First-principles data

| formula | space group | functional | electronic contribution to the dielectric constant from r2SCAN |
|---|---|---|---|
| BaAg2GeS4 | I-42m | r2SCAN meta-GGA | 6.00 |
| Zn2SnSiN4 | Pmn21 | r2SCAN meta-GGA | 5.60 |
| orthorhombic CdMgAs4 | F222 | r2SCAN meta-GGA | 10.36 |
| tetragonal AlBeHgCuTe4 | I-4 | r2SCAN meta-GGA | 9.13 |